First-principles data

| formula | space group | method | remark | energy relative to the composition-weighted average of NbMoSe3Te and NbMoSe3S in their P3m1 forms [meV atom⁻¹] |
|---|---|---|---|---|
| Nb2Mo2Se6TeS | P3m1 | LDA | doubtful: the cell and its end members may not have kept one structure | 3.625 |